Simulation summary

BaMg6Au4 (P-6m2) by r2SCAN → interband ε2 (3 eV) 5.1, interband ε2 (5 eV) 3.9